r2SCAN predicts that Zr<sub>3</sub>O [P6<sub>3</sub>22, no. 182] has a field gradient Vzz (Zr) of 3.13 ×10²¹ V/m², a field gradient's asymmetry (Zr) of 0.82, a quadrupole coupling size (Zr) of 13.3 MHz, a highest NQR line (Zr) of 3.63 MHz, a field gradient Vzz (O) of -0.55 ×10²¹ V/m² and a field gradient's asymmetry (O) of 0.00. r2SCAN predicts that Zn<sub>2</sub>PtBa [R-3m, no. 166] has a field gradient Vzz (Ba) of -12.6 ×10²¹ V/m², a field gradient's asymmetry (Ba) of 0.00, a quadrupole coupling size (Ba) of 72.0 MHz, a highest NQR line (Ba) of 36.0 MHz, a field gradient Vzz (Zn) of 10.1 ×10²¹ V/m² and a field gradient's asymmetry (Zn) of 0.00. r2SCAN gives Ca6O5F [C2/m] a field gradient Vzz (F) of -0.09 ×10²¹ V/m² and a field gradient's asymmetry (F) of 0.04. r²SCAN+rVV10 gives Ba8Sb4OF2 [I4/mmm] a field gradient Vzz (O) of 5.84 ×10²¹ V/m², a field gradient's asymmetry (O) of 0.00, a quadrupole coupling size (O) of 3.61 MHz, a highest NQR line (O) of 1.08 MHz, a field gradient Vzz (F) of -2.16 ×10²¹ V/m² and a field gradient's asymmetry (F) of 0.00.